Compound	Space group	System	Theory	Remark	Rigid ΔW<sub>sep</sub> per In atom (doped minus pure crystal) [eV]	Rigid-block cohesive strength estimated at the separation of maximum traction in r2SCAN [GPa]	Relative change in cohesive strength vs. the pure crystal (estimated at the r2SCAN peak-stress separation) [%]
Cu	Fm-3m	cleavage fracture on a (111) plane decorated with In_Cu substitutional defects, 4.52 In atoms/nm² (1 per 4 primitive surface cells), charge-neutral supercell, cleaved between atomic layers 2.06 Å apart	r2SCAN+rVV10 on r2SCAN geometries	not checked against measurements	-0.91	19.7	-17.9
Au	Fm-3m	cleavage fracture on a (111) plane decorated with In_Au substitutional defects, 3.39 In atoms/nm² (1 per 4 primitive surface cells), charge-neutral supercell, cleaved between atomic layers 2.38 Å apart	PBEsol on rescaled r2SCAN geometries	not checked against measurements	-0.52	13.0	-16.2